Simulation summary

Within r2SCAN, the (100) surface plane of V2WSi2 (No. 127) (slab thickness = 12.9 Å) is found to have an average DOS within approximately ±0.2 eV of the Fermi level of 0.636 states/eV per atom.

The point defect Ag_Cd (site 3 of 4) in Cd4HgZnSe6 (No. 156) (site fraction 1/16) was studied in r2SCAN (remark: doubtful: the moment doesn't fit the electron count, so bands are partly filled on this k-mesh), where its computed max. energy gap near EF equals 0.484 eV and its computed HOMO-LUMO energy gap ΔEHL equals 0.000 eV.